Calculated properties

LDA gives Rb<sub>2</sub>SrSn<sub>2</sub>Se<sub>4</sub> (C2/m) a m<sub>e</sub>* of 0.29 mₑ.
PET-OMAD-S (machine-learned potential) gives Ti<sub>3</sub>Mo<sub>2</sub>Ge<sub>3</sub>C<sub>8</sub> (P3m1) (fixed Ti<sub>3</sub>Mo<sub>2</sub>Si<sub>3</sub>C<sub>8</sub> cell) (remark: without LO-TO splitting) a highest Γ-point phonon frequency of 759 1/cm.
r2SCAN predicts that BaSrZnSeO<sub>6</sub> (F-43m) (remark: doubtful: the cell and its end members may not have kept one structure) has a Ba<sub>2</sub>ZnSeO<sub>6</sub>–Sr<sub>2</sub>ZnSeO<sub>6</sub> mixing energy (Fm-3m endmembers as reference) of 10.85 meV atom⁻¹.
PBEsol predicts that Mg2Cd2Se2TeS (P1) has a computed band-gap energy of 1.42 eV.
r2SCAN predicts that Sr<sub>2</sub>CaAlN<sub>3</sub> (P4/mmm) has an enthalpy of formation of -0.81 eV/atom.
SevenNet-0 (machine-learned potential) gives Mg<sub>2</sub>CdNi<sub>3</sub>Zn<sub>2</sub> (Immm) a bulk modulus B of 101 GPa.
r2SCAN gives CoNiGa2Ge2 (P-4m2) an average volume per atom of 14.2 Å^3/atom.
N12 gives BaMnGa<sub>2</sub>Ge (P4/mmm) (+2.4% (100) biaxial strain) an average volume per atom of 20.9 Å^3/atom.
r2SCAN predicts that Mg5Se2Te3 (R3m) has an enthalpy of formation of -1.20 eV/atom.
rSCAN predicts that ScY<sub>3</sub>Ag<sub>2</sub> (P4/mmm) has an enthalpy of formation of -0.20 eV/atom.
SevenNet-0 (machine-learned potential) predicts that BaZrAs2O8 (P-3) has a polycrystalline shear modulus in the Voigt-Reuss-Hill approximation of 22.97 GPa, an isotropic Young's modulus in the Voigt–Reuss–Hill (VRH) scheme of 55.64 GPa, a C<sub>11</sub> of 56.43 GPa, a C<sub>12</sub> of 7.54 GPa, a C<sub>13</sub> of 25.79 GPa and a C<sub>33</sub> of 65.87 GPa.
LDA gives Sc6As2PSe3 (C2/m) an average volume per atom of 18.9 Å^3/atom.
r2SCAN predicts that PbSnTe2 (R3m) (+2.4% uniaxial strain along [1-100], other dimensions held) has a computed smallest direct gap of 1.247 eV.
Stillinger-Weber (force field) gives ordered Cd<sub>0.25</sub>Zn<sub>0.75</sub>Se<sub>0.25</sub>Te<sub>0.75</sub> (Amm2) a bulk modulus B of 55 GPa.
SevenNet-0+D3(BJ) (machine-learned potential) predicts that InGa4P3As2 (R3m) (+1% uniaxial strain along [11-20]) has a total energy per atom referenced to zero strain of 0.488 meV atom⁻¹ and a longitudinal stress in uniaxial tension (+) or compression (−) of 0.713 GPa.
optB88-vdW gives SrGa<sub>2</sub>S<sub>4</sub> (I422) an enthalpy of formation of -1.30 eV/atom.